Relaxed structures from a DFT study of a regular Hf atom (as a self-trapping site) near the interface of amorphous HfO2 on amorphous In3GaZn2O8

They can include metastable forms and reference structures, such as a clean host or a free molecule. Learned potentials proposed many of the starting structures, and made any amorphous part.

A periodic cell (Ga10Hf40In30O160Zn20, charge +2), relaxed in r2SCAN:
260
Lattice="11 0 0 0 11 0 0 0 26.6804" pbc="T T T"
O 4.34 5.712 0.347
In 1.727 9.24 0.299
O 5.062 10.993 0.55
O 3.476 8.236 0.747
Ga 0.838 4.067 0.761
O 10.51 5.375 0.922
In 9.626 1.819 0.964
Zn 5.033 1.869 1.088
O 0.411 7.761 1.15
O 6.978 5.285 1.438
Zn 6.906 7.382 1.442
O 7.428 9.618 1.484
O 8.858 7.32 1.605
In 9.622 9.373 1.812
O 0.555 2.607 1.923
O 0.706 10.184 1.944
O 1.928 5.013 2.038
In 4.845 9.486 1.987
In 1.846 0.941 2.059
In 3.649 6.475 2.126
Zn 7.21 0.404 2.226
In 8.864 5.247 2.327
O 3.537 2.159 2.411
Ga 0.728 6.436 2.429
O 9.226 0.39 2.489
O 6.373 2.247 2.533
Zn 5.906 4.105 2.479
O 9.105 3.184 2.756
O 5.378 7.587 2.775
O 3.13 10.396 2.982
Zn 3.004 3.767 3.35
O 2.117 7.301 3.334
O 4.57 4.997 3.502
O 5.808 10.687 3.539
O 10.507 5.866 3.683
Zn 4.301 0.88 3.78
In 1.559 9.216 3.758
O 10.276 9.073 3.911
Zn 7.73 2.384 3.954
In 10.95 3.425 3.954
O 0.691 1.297 4.215
O 7.875 5.63 4.22
In 9.964 0.127 4.511
In 5.758 6.574 4.661
In 9.23 7.364 4.664
O 1.829 3.823 4.889
O 7.27 8.074 4.936
O 8.025 0.676 4.966
In 6.65 9.943 5.326
O 3.529 1.422 5.41
O 7.028 3.078 5.65
O 9.764 3.661 5.636
Ga 8.051 4.639 5.817
O 3.857 6.892 5.758
O 1.863 9.177 5.823
In 1.558 1.454 6.154
In 2.593 5.262 6.216
O 6.272 5.459 6.334
O 4.733 9.734 6.345
O 10.736 0.132 6.498
O 9.866 8.012 6.535
Ga 3.395 8.455 6.584
Ga 4.234 0.46 6.812
Zn 5.451 3.581 6.814
Zn 0.291 9.242 6.942
In 7.613 1.449 6.958
O 7.434 10.379 7.22
O 5.543 1.585 7.399
O 8.766 5.384 7.395
O 0.966 5.605 7.417
O 3.77 4.182 7.496
In 10.512 4.054 7.639
O 2.7 0.46 7.809
O 0.833 2.384 7.92
Ga 9.072 7.133 7.89
O 9.053 2.362 8.091
Zn 6.433 6.043 8.121
O 2.967 8.151 8.413
In 10.343 0.648 8.512
O 7.485 7.603 8.735
O 6.336 4.082 8.773
O 0.502 9.794 8.854
Zn 1.31 6.701 8.957
In 6.98 9.701 9.09
O 10.304 7.071 9.258
Zn 5.371 1.32 9.381
Zn 2.112 2.12 9.351
In 2.606 10.042 9.387
In 4.341 4.474 9.52
O 4.872 10.4 9.602
O 7.234 1.227 9.7
O 5.318 6.418 9.748
O 9.032 10.062 9.684
In 7.992 3.374 9.758
O 10.006 4.312 9.775
O 3.988 2.482 9.898
O 2.663 5.676 10.135
Ga 10.452 8.827 10.215
O 10.435 1.245 10.482
In 3.698 7.46 10.45
O 2.296 0.568 10.736
O 1.232 7.881 10.659
Ga 9.749 5.966 10.782
In 6.957 7.093 11.037
In 8.52 0.577 11.18
O 1.658 3.086 11.168
O 7.973 5.279 11.19
O 6.556 9.134 11.152
O 9.093 7.705 11.345
In 10.621 3.1 11.513
O 3.419 9.141 11.575
Ga 5.04 10.143 11.577
Zn 0.733 0.401 11.795
O 8.532 2.699 11.768
In 3.557 2 11.932
In 2.057 4.96 12.03
O 10.783 9.715 11.996
O 4.023 4.138 12.101
O 10.887 5.309 12.148
O 5.383 0.896 12.248
O 5.351 6.791 12.518
In 1.331 8.365 12.657
Zn 8.089 4.226 12.906
O 8.106 10.783 13.022
O 10.873 1.546 13.139
In 9.126 8.841 13.122
Ga 5.058 5.123 13.207
O 2.393 6.693 13.482
O 2.597 1.114 13.591
O 5.098 9.865 13.664
O 6.425 4.08 13.785
O 10.68 7.555 13.848
O 1.298 4.044 13.899
Zn 5.789 8.05 13.954
O 7.674 7.807 14.121
Hf 6.32 0.397 14.213
Zn 9.521 1.018 14.369
O 9.315 4.505 14.383
Hf 0 5.677 14.364
Zn 3.369 10.524 14.4
Hf 1.234 2.242 14.613
O 1.768 9.293 14.57
O 4.333 5.189 14.991
O 5.205 1.892 15.093
O 0.649 10.143 15.095
O 8.071 0.417 15.381
Hf 3.163 6.736 15.368
Zn 8.264 6.749 15.569
O 4.761 7.984 15.634
O 10.479 2.27 15.655
Hf 5.876 3.836 15.772
O 1.476 5.778 15.905
O 2.435 2.381 16.229
O 9.986 5.957 16.229
O 5.819 10.711 16.154
O 7.549 2.775 16.342
O 3.047 10.723 16.347
Hf 9.318 3.832 16.417
O 6.943 5.445 16.355
Hf 4.351 1.178 16.882
Hf 1.429 9.553 16.931
O 7.623 7.923 17.071
O 2.442 7.8 17.195
Hf 5.782 8.891 17.176
Hf 7.835 0.879 17.326
O 4.688 3.351 17.329
O 10.789 8.227 17.479
O 0.125 4.058 17.585
Hf 0.601 6.341 17.691
O 9.544 10.656 17.657
Hf 2.019 3.275 17.944
O 8.648 4.626 18.171
O 5.97 1.247 18.312
O 9.236 2.045 18.276
Hf 7.101 5.99 18.341
O 5.296 7.35 18.412
Hf 9.018 8.795 18.384
O 4.513 9.869 18.525
O 7.239 10.024 18.502
O 1.296 10.615 18.592
O 3.367 1.847 18.692
O 2.174 5.148 18.719
O 0.887 2.098 19.142
Hf 10.47 0.542 19.298
O 5.994 4.783 19.318
Hf 5.26 2.975 19.466
Hf 10.041 3.652 19.46
O 10.688 5.844 19.516
O 8.35 7.159 19.504
Hf 3.71 8.129 19.515
O 1.571 7.718 19.775
O 10.003 9.476 20.036
Hf 5.917 10.694 20.038
Hf 2.508 0.671 20.157
O 6.844 2.402 20.515
O 4.532 1.01 20.745
O 9.815 1.935 20.739
O 8.691 4.493 20.71
Hf 1.549 5.759 20.666
O 3.671 6.493 20.671
O 2.743 9.719 20.808
O 5.088 8.997 20.926
O 0.485 3.976 21.047
O 0.631 0.176 21.062
O 4.32 3.662 21.162
Hf 9.303 6.324 21.174
Hf 0.723 9.061 21.229
O 7.341 10.613 21.38
O 2.304 1.926 21.755
O 0.123 6.966 21.876
Hf 7.512 3.449 22.013
Hf 0.311 2.133 22.133
O 8.044 7.592 22.108
Hf 4.421 5.462 22.271
O 6.434 5.17 22.406
O 2.269 5.617 22.554
Hf 4.168 2.131 22.688
Hf 3.91 9.13 22.66
Hf 8.228 9.505 22.684
O 10.241 9.371 22.823
O 1.974 8.545 22.856
O 4.211 0.026 23.148
O 8.881 5.339 23.082
O 6.21 2.333 23.265
O 8.925 2.587 23.294
O 4.811 7.351 23.291
O 4.041 4.02 23.649
O 0.611 0.659 23.758
O 0.459 3.242 23.842
Hf 7.276 6.562 23.826
Hf 1.362 6.841 23.856
O 7.29 8.624 24.276
O 8.626 10.898 24.271
O 3.227 1.822 24.596
Hf 9.739 4.185 24.568
Hf 7.534 1.678 24.706
Hf 10.52 10.225 24.722
O 10.942 5.888 24.924
O 3.758 9.181 24.88
O 6.141 0.166 24.952
O 5.763 5.769 25.011
O 2.814 6.273 25.066
Hf 4.133 0.105 25.304
Hf 1.186 1.867 25.309
O 0.598 8.478 25.268
O 8.054 3.485 25.507
O 8.422 6.233 25.503
Hf 3.864 4.281 25.622
Hf 4.494 7.353 25.618
Hf 7.294 9.857 26.09
O 10.846 0.539 26.234
O 10.606 3.1 26.21
O 9.299 9.124 26.233
O 2.175 3.49 26.314
Zn 6.764 4.656 26.319
O 5.309 3.116 26.352
Hf 10.044 7.095 26.372
O 2.385 0.291 26.536
O 6.05 8.264 26.565
O 7.926 0.938 26.672

A periodic cell (Ga10Hf40In30O160Zn20, charge +1, net moment 1 μB), relaxed in r2SCAN:
260
Lattice="11 0 0 0 11 0 0 0 26.6804" pbc="T T T"
O 4.342 5.731 0.332
In 1.722 9.25 0.279
O 5.074 10.99 0.517
Ga 0.837 4.076 0.744
O 3.472 8.252 0.734
O 10.509 5.388 0.913
In 9.626 1.824 0.954
Zn 5.072 1.862 1.072
O 0.399 7.781 1.134
O 6.995 5.287 1.434
Zn 6.906 7.383 1.43
O 7.423 9.644 1.487
O 8.854 7.333 1.6
In 9.627 9.377 1.806
O 0.576 2.607 1.912
O 0.715 10.197 1.932
In 1.873 0.945 2.017
O 1.937 5.033 2
In 4.862 9.493 1.97
In 3.66 6.489 2.115
Zn 7.227 0.399 2.29
In 8.88 5.253 2.333
O 3.568 2.154 2.405
Ga 0.733 6.448 2.409
O 9.242 0.394 2.484
O 6.408 2.249 2.524
Zn 5.923 4.1 2.466
O 9.134 3.187 2.759
O 5.386 7.594 2.771
O 3.138 10.401 2.961
Zn 3.021 3.782 3.303
O 2.121 7.317 3.307
O 4.594 5.003 3.479
O 5.799 10.686 3.555
O 10.517 5.887 3.671
Zn 4.281 0.87 3.803
In 1.569 9.226 3.751
O 10.288 9.073 3.907
Zn 7.755 2.406 3.961
In 10.984 3.402 3.968
O 0.701 1.283 4.245
O 7.896 5.612 4.232
In 9.972 0.116 4.518
In 5.776 6.562 4.663
In 9.25 7.359 4.675
O 1.861 3.872 4.828
O 8.03 0.668 4.948
O 7.29 8.071 4.902
In 6.655 9.926 5.335
O 3.523 1.361 5.455
O 9.795 3.646 5.645
O 7.06 3.071 5.667
O 3.866 6.877 5.736
Ga 8.088 4.633 5.84
O 1.885 9.188 5.818
In 1.56 1.298 6.202
In 2.621 5.232 6.218
O 6.313 5.464 6.348
O 4.759 9.694 6.363
O 10.723 0.066 6.518
O 9.904 7.956 6.553
Ga 3.404 8.424 6.601
Zn 5.495 3.563 6.844
Ga 4.261 0.414 6.86
In 7.646 1.421 6.954
Zn 0.325 9.188 6.97
O 7.49 10.346 7.212
O 5.58 1.55 7.404
O 8.808 5.334 7.431
O 1.012 5.543 7.449
O 3.815 4.173 7.499
In 10.557 3.997 7.667
O 2.732 0.359 7.858
O 0.86 2.306 7.929
Ga 9.145 7.074 7.932
O 9.086 2.314 8.095
Zn 6.448 6.025 8.143
O 2.972 8.074 8.409
In 10.345 0.579 8.556
O 6.363 4.042 8.787
O 7.547 7.563 8.754
O 0.542 9.743 8.873
Zn 1.419 6.68 8.974
In 7.051 9.68 9.1
O 10.408 7.013 9.278
Zn 5.426 1.295 9.401
Zn 2.13 2.024 9.367
In 4.354 4.437 9.537
In 2.664 9.918 9.462
O 4.962 10.368 9.601
O 7.291 1.155 9.715
O 9.092 10.019 9.728
In 8.024 3.326 9.77
O 10.035 4.243 9.801
O 5.331 6.391 9.753
O 4.011 2.434 9.891
O 2.679 5.617 10.197
Ga 10.533 8.774 10.255
O 10.448 1.21 10.514
O 2.317 0.501 10.739
In 3.741 7.341 10.689
O 1.326 7.907 10.735
Ga 9.793 5.898 10.791
In 6.99 7.054 11.027
O 1.664 2.985 11.184
O 7.996 5.25 11.197
O 6.657 9.101 11.173
In 8.552 0.539 11.25
O 9.162 7.649 11.318
In 10.621 3.043 11.605
O 3.521 9.154 11.583
Ga 5.144 10.121 11.576
Zn 0.756 0.356 11.808
O 8.508 2.67 11.781
In 3.588 1.935 11.93
O 4.057 4.068 12.11
In 2.053 4.818 12.09
O 10.827 9.664 12.069
O 5.455 0.891 12.234
O 10.873 5.225 12.183
O 5.25 6.811 12.456
In 1.339 8.295 12.792
Zn 8.091 4.198 12.927
O 10.823 1.484 13.147
In 9.12 8.751 13.09
O 8.158 10.704 13.087
Ga 4.992 5.151 13.225
O 2.259 6.458 13.443
O 2.657 0.969 13.566
O 5.218 9.856 13.659
O 6.419 4.17 13.79
O 10.659 7.498 13.914
O 1.225 3.844 13.95
O 7.661 7.639 13.999
Zn 5.801 8.015 13.951
Hf 6.341 0.447 14.223
O 9.322 4.445 14.419
Hf 0.073 5.582 14.399
Zn 3.408 10.314 14.356
Zn 9.709 0.632 14.542
Hf 1.247 1.948 14.639
O 2.205 8.782 14.686
O 4.338 5.345 14.984
O 5.191 1.969 15.073
O 0.427 0.027 15.415
O 8.046 0.484 15.409
Hf 3.084 6.972 15.38
O 10.318 2.458 15.576
Zn 8.307 6.806 15.556
O 4.846 8.004 15.656
Hf 5.802 3.929 15.751
O 1.5 5.827 15.953
O 2.413 2.385 16.226
O 9.978 5.989 16.238
O 5.802 10.788 16.157
O 3.074 10.755 16.28
O 7.436 2.828 16.405
O 7.054 5.423 16.363
Hf 9.159 3.964 16.504
Hf 1.339 9.756 16.682
Hf 4.312 1.245 16.841
O 7.606 7.976 17.031
Hf 5.765 8.965 17.184
Hf 7.766 0.956 17.326
O 4.619 3.441 17.316
O 2.446 7.867 17.287
O 10.761 8.328 17.377
O 0.086 4.105 17.578
Hf 0.621 6.466 17.703
O 9.448 10.72 17.677
Hf 1.992 3.356 17.902
O 9.265 2.135 18.176
O 5.911 1.299 18.303
O 8.6 4.703 18.282
Hf 7.041 6.074 18.338
Hf 9.002 8.844 18.348
O 5.274 7.407 18.406
O 4.459 9.921 18.516
O 7.189 10.051 18.509
O 1.275 10.69 18.469
O 3.341 1.916 18.67
O 2.154 5.2 18.741
O 0.884 2.16 19.12
Hf 10.477 0.585 19.229
O 5.949 4.846 19.311
Hf 5.216 3.027 19.433
Hf 3.579 8.171 19.386
Hf 10.051 3.699 19.456
O 10.661 5.88 19.515
O 8.314 7.215 19.491
O 1.461 7.73 19.736
O 9.996 9.505 19.996
Hf 5.877 10.713 20.037
Hf 2.488 0.698 20.091
O 6.815 2.466 20.48
O 4.499 1.054 20.723
O 9.802 1.953 20.683
Hf 1.511 5.791 20.665
O 3.604 6.598 20.667
O 2.695 9.725 20.733
O 8.721 4.509 20.766
O 5.059 9.047 20.899
O 0.618 0.201 21.003
O 0.478 3.996 21.049
O 4.276 3.704 21.136
Hf 9.271 6.366 21.158
Hf 0.684 9.089 21.202
O 7.309 10.667 21.385
O 2.279 1.935 21.723
O 0.085 6.991 21.886
Hf 7.469 3.484 21.994
Hf 0.291 2.144 22.094
O 8.007 7.632 22.097
Hf 4.389 5.503 22.224
O 6.405 5.21 22.381
O 2.249 5.644 22.551
Hf 3.893 9.136 22.599
Hf 4.137 2.155 22.654
Hf 8.19 9.545 22.675
O 1.95 8.569 22.823
O 10.208 9.409 22.798
O 4.186 0.035 23.114
O 8.853 5.396 23.102
O 6.181 2.355 23.247
O 8.899 2.616 23.263
O 4.798 7.373 23.276
O 4.029 4.056 23.623
O 0.592 0.674 23.73
O 0.438 3.25 23.817
Hf 7.25 6.599 23.815
Hf 1.345 6.875 23.846
O 7.264 8.661 24.275
O 8.612 10.931 24.259
Hf 9.727 4.202 24.538
O 3.21 1.837 24.561
Hf 7.517 1.707 24.683
Hf 10.501 10.246 24.702
O 6.128 0.193 24.926
O 10.922 5.909 24.911
O 3.74 9.197 24.86
O 5.747 5.788 24.999
O 2.798 6.306 25.063
O 0.582 8.503 25.249
Hf 4.122 0.118 25.265
Hf 1.175 1.888 25.278
O 8.043 3.515 25.482
O 8.385 6.283 25.515
Hf 3.866 4.305 25.599
Hf 4.482 7.38 25.603
Hf 7.273 9.895 26.093
O 10.847 0.557 26.213
O 10.597 3.118 26.197
O 9.283 9.15 26.226
O 5.302 3.132 26.341
O 2.17 3.509 26.282
Zn 6.763 4.69 26.305
Hf 10.022 7.111 26.361
O 2.387 0.308 26.518
O 7.924 0.966 26.646
O 6.039 8.283 26.57

A periodic cell (Ga10Hf40In30O160Zn20, charge +2), relaxed in r2SCAN:
260
Lattice="11 0 0 0 11 0 0 0 26.6804" pbc="T T T"
In 1.736 9.233 0.295
O 4.369 5.706 0.359
O 5.089 10.965 0.52
Ga 0.846 4.059 0.746
O 3.48 8.228 0.751
O 10.52 5.368 0.917
In 9.632 1.81 0.952
Zn 5.075 1.838 1.073
O 0.413 7.76 1.141
O 7 5.265 1.436
Zn 6.914 7.36 1.445
O 7.444 9.627 1.496
O 8.864 7.313 1.598
In 9.639 9.363 1.809
O 0.575 2.593 1.906
O 0.723 10.178 1.939
In 1.87 0.932 2.034
O 1.944 5.008 2.013
In 4.867 9.472 1.976
In 3.666 6.468 2.133
Zn 7.239 0.386 2.289
In 8.884 5.239 2.332
O 3.567 2.142 2.395
Ga 0.744 6.429 2.414
O 9.256 0.383 2.478
O 6.401 2.232 2.525
Zn 5.919 4.087 2.471
O 9.135 3.175 2.748
O 5.396 7.576 2.78
O 3.147 10.386 2.965
Zn 3.027 3.755 3.321
O 2.128 7.291 3.327
O 4.593 4.984 3.5
O 5.81 10.669 3.547
O 10.527 5.865 3.673
Zn 4.304 0.865 3.781
In 1.583 9.207 3.756
Zn 7.761 2.4 3.943
In 10.984 3.407 3.948
O 10.3 9.062 3.908
O 0.713 1.284 4.219
O 7.904 5.614 4.224
In 9.989 0.112 4.507
In 5.789 6.557 4.663
In 9.262 7.351 4.671
O 8.042 0.661 4.924
O 1.86 3.831 4.854
O 7.303 8.061 4.916
In 6.664 9.917 5.321
O 3.548 1.385 5.423
O 7.066 3.074 5.641
O 9.804 3.663 5.63
O 3.888 6.881 5.75
Ga 8.094 4.634 5.829
O 1.901 9.169 5.822
In 1.579 1.379 6.164
In 2.627 5.246 6.196
O 6.32 5.458 6.342
O 4.771 9.707 6.368
O 10.755 0.087 6.499
O 9.911 7.971 6.545
Ga 3.423 8.431 6.604
Ga 4.269 0.434 6.829
Zn 5.492 3.57 6.813
In 7.65 1.422 6.911
Zn 0.334 9.204 6.953
O 7.502 10.355 7.191
O 5.589 1.563 7.386
O 8.811 5.347 7.424
O 1.019 5.585 7.424
O 3.805 4.166 7.476
In 10.577 4.032 7.632
O 2.735 0.416 7.822
O 0.866 2.347 7.908
Ga 9.134 7.099 7.915
O 9.103 2.321 8.037
Zn 6.458 6.041 8.131
O 2.99 8.11 8.427
In 10.364 0.594 8.522
O 7.539 7.589 8.737
O 6.36 4.052 8.755
O 0.551 9.755 8.864
Zn 1.399 6.704 8.958
In 7.04 9.703 9.069
Zn 2.15 2.08 9.33
O 10.389 7.032 9.273
Zn 5.429 1.339 9.377
In 2.664 9.991 9.414
In 4.362 4.473 9.498
O 4.939 10.415 9.582
O 7.298 1.178 9.69
In 8.053 3.316 9.656
O 5.327 6.424 9.731
O 9.09 10.023 9.698
O 10.037 4.264 9.783
O 4.021 2.479 9.892
O 2.687 5.643 10.161
Ga 10.529 8.791 10.245
O 10.426 1.235 10.475
In 3.72 7.407 10.603
O 2.311 0.555 10.705
O 1.312 7.883 10.735
Ga 9.76 5.924 10.767
In 6.966 7.113 11.021
O 1.661 3.045 11.148
O 7.941 5.284 11.071
O 6.625 9.148 11.136
In 8.557 0.526 11.215
O 9.141 7.664 11.329
Ga 5.123 10.177 11.546
In 10.621 3.057 11.559
O 3.495 9.197 11.583
O 8.502 2.689 11.74
Zn 0.762 0.394 11.789
In 3.575 1.976 11.921
In 2.061 4.869 12.037
O 10.827 9.696 12.026
O 4.067 4.098 12.131
O 5.452 0.934 12.226
O 10.79 5.236 12.204
O 5.193 6.858 12.435
Zn 7.716 4.125 12.611
In 1.388 8.389 12.761
O 8.116 10.716 13.042
O 10.84 1.52 13.099
In 9.125 8.79 13.1
Ga 4.91 5.235 13.256
O 2.223 6.499 13.431
O 2.615 1.029 13.533
O 5.21 9.903 13.656
O 1.254 3.954 13.922
O 6.448 4.401 13.861
O 10.701 7.623 13.928
O 7.616 7.669 13.921
Zn 5.765 8.07 13.904
Hf 6.377 0.453 14.204
Zn 3.398 10.41 14.248
Hf 0.151 5.709 14.294
Zn 9.78 0.725 14.598
Hf 1.199 2.077 14.635
O 2.273 8.816 14.675
O 4.222 5.312 14.999
O 5.211 1.979 15.054
O 9.388 5.213 15.107
O 0.505 0.005 15.361
O 8.093 0.485 15.377
Hf 3.072 7.003 15.397
O 10.397 2.465 15.532
Zn 8.014 6.665 15.469
O 4.844 7.993 15.631
Hf 5.743 3.945 15.785
O 1.328 6.031 15.968
O 2.441 2.386 16.214
O 3.2 10.766 16.223
O 5.893 10.814 16.192
O 7.422 2.825 16.37
Hf 9.232 3.731 16.524
O 6.759 5.509 16.459
Hf 1.49 9.857 16.581
Hf 4.37 1.267 16.85
O 7.525 7.969 16.987
O 10.025 7.242 17.102
Hf 5.725 8.948 17.18
Hf 7.747 0.881 17.306
O 2.564 7.851 17.335
O 4.617 3.424 17.355
O 10.899 8.416 17.39
O 0.128 4.187 17.574
O 9.411 10.672 17.68
Hf 1.999 3.31 17.907
Hf 0.86 6.504 17.934
O 9.235 2.126 18.175
O 8.683 4.792 18.154
O 5.928 1.284 18.326
Hf 8.935 8.76 18.338
Hf 7.019 6.045 18.398
O 1.276 10.686 18.418
O 5.294 7.406 18.462
O 4.45 9.921 18.545
O 7.178 9.993 18.531
O 3.341 1.872 18.671
O 2.228 5.139 18.806
O 0.855 2.147 19.082
Hf 10.469 0.55 19.205
O 5.973 4.793 19.377
Hf 3.633 8.152 19.445
Hf 5.21 2.989 19.486
Hf 10.069 3.707 19.453
O 8.282 7.213 19.547
O 10.708 5.858 19.6
O 1.498 7.652 19.723
O 10.033 9.424 19.95
Hf 2.491 0.654 20.093
Hf 5.887 10.697 20.058
O 6.806 2.411 20.515
O 4.494 1.031 20.734
O 9.811 1.937 20.665
O 8.685 4.499 20.699
O 3.61 6.577 20.742
O 2.678 9.688 20.74
Hf 1.537 5.718 20.778
O 5.06 9.033 20.927
O 0.603 0.162 20.977
O 0.486 3.947 21.066
O 4.254 3.683 21.167
Hf 9.283 6.337 21.182
Hf 0.67 9.058 21.217
O 7.328 10.631 21.392
O 2.27 1.886 21.721
O 0.116 6.956 21.92
Hf 7.495 3.454 22.002
Hf 0.277 2.087 22.105
O 8.034 7.601 22.135
Hf 4.417 5.476 22.282
O 6.423 5.178 22.402
O 2.263 5.596 22.635
Hf 3.892 9.107 22.633
Hf 4.133 2.126 22.672
Hf 8.189 9.517 22.701
O 1.952 8.546 22.838
O 10.213 9.391 22.791
O 4.192 0.006 23.125
O 8.872 5.339 23.077
O 6.189 2.332 23.245
O 8.919 2.574 23.256
O 4.806 7.351 23.306
O 0.596 0.64 23.73
O 4.049 4.019 23.659
O 0.448 3.215 23.815
Hf 7.268 6.567 23.836
Hf 1.358 6.867 23.899
O 7.26 8.629 24.297
O 8.62 10.902 24.269
Hf 9.746 4.173 24.542
O 3.205 1.8 24.563
Hf 7.521 1.679 24.684
Hf 10.506 10.221 24.715
O 6.134 0.168 24.928
O 10.93 5.882 24.923
O 3.744 9.171 24.877
O 5.756 5.766 25.013
O 2.806 6.292 25.114
Hf 4.128 0.093 25.279
Hf 1.183 1.863 25.281
O 0.59 8.48 25.263
O 8.048 3.493 25.464
O 8.407 6.245 25.507
Hf 3.874 4.288 25.63
Hf 4.5 7.359 25.627
Hf 7.279 9.876 26.108
O 10.852 0.532 26.214
O 10.603 3.096 26.195
O 9.29 9.124 26.229
O 5.311 3.103 26.343
O 2.175 3.481 26.288
Zn 6.77 4.65 26.315
Hf 10.03 7.09 26.376
O 2.394 0.285 26.527
O 7.928 0.949 26.649
O 6.046 8.268 26.596
